Calculated properties

formula, system, theory, remark, result
the reaction HCOOH* → HCO* + OH* on Ir(211) precovered with 12.8 F per nm², 1.09 nm² cell, harmonic transition-state theory on rev-vdW-DF2, "this method missed its lab check on clean surfaces' barriers; the barrier may be too high, as the path starts above the reactants' lowest state; the layer rearranges into a higher form than its reference, and a lower one may exist", "log10 of the forward rate coefficient in s⁻¹ at 200 °C -6.9; log10 of the forward rate coefficient in s⁻¹ at 300 °C -3.6; log10 of the forward rate coefficient in s⁻¹ at 400 °C -1.3; log10 of the reactive sticking coefficient at 300 °C, neglecting site blocking by the layer -11.2"
reaction MoH2(EtCp)2* → MoH2(cyclo[C(CHCH3)CHCHCHCH])(EtCp)* + H* on Mo(110), -, harmonic transition-state theory on rev-vdW-DF2, "this method missed its lab check on barriers; an adsorbate's ring lies on the surface, and has nearly left its metal; it probably has a faster way to split", "log10 of the forward rate coefficient in s⁻¹ at 200 °C 10.7; log10 of the forward rate coefficient in s⁻¹ at 300 °C 11.0; log10 of the forward rate coefficient in s⁻¹ at 400 °C 11.3; log10 of the reverse rate constant in s⁻¹ at 300 °C, per site at unit coverages 4.0"
the reaction RhCl(CO)2* → Rh(CO)2* + Cl* on Rh(211) precovered with 7.5 O per nm², 1.07 nm² cell, harmonic transition-state theory on RPBE//rev-vdW-DF2, "the layer rearranges into a higher form than its reference, and a lower one may exist; the barrier may be too high, as the path starts above the reactants' lowest state; may be too fast, as any rise to the separated fragments isn't counted", log10 of the forward rate coefficient in s⁻¹ at 200 °C 11.7; log10 of the forward rate coefficient in s⁻¹ at 300 °C 12.0; log10 of the forward rate coefficient in s⁻¹ at 400 °C 12.2
reaction HfH(cyclo[CCHCHCHCH])Cl* → Hf(cyclo[CCHCHCHCH])Cl* + H* on Hf/N-terminated HfN(100), -, harmonic transition-state theory on r2SCAN+rVV10//rev-vdW-DF2, the same calculation in rev-vdW-DF2 missed its lab check on barriers, "log10 of the forward rate coefficient in s⁻¹ at 200 °C 2.0; log10 of the forward rate coefficient in s⁻¹ at 300 °C 4.0; log10 of the forward rate coefficient in s⁻¹ at 400 °C 5.4; log10 of the reverse rate constant in s⁻¹ at 300 °C, per site at unit coverages 8.9"
"CH3CH2OH* → CH3CH2O* + H* on Ru(0001) with 1.3 2,3-dimethylbutadiene molecules per nm² preadsorbed", "1.59 nm² cell, dmbd: 2,3-dimethylbutadiene", harmonic transition-state theory on rev-vdW-DF2, this method missed its lab check on clean surfaces' barriers, "log10 of the forward rate coefficient in s⁻¹ at 200 °C 7.8; log10 of the forward rate coefficient in s⁻¹ at 300 °C 8.7; log10 of the forward rate coefficient in s⁻¹ at 400 °C 9.3; log10 of the reverse rate constant in s⁻¹ at 300 °C, per site at unit coverages 2.2"